Computed values

With r2SCAN+rVV10, we obtain for Ni2AsSe2 in P63/mmc a reflectance trough wavelength of 740 nm and a reflectance at the dip of 51 %.